Ca1 Sn2 Te3 [P4/mmm], neutral missing calcium atom (VCa), Ca-rich growth conditions by DFT (r2SCAN) => defect formation enthalpy ΔH_f 3.35 eV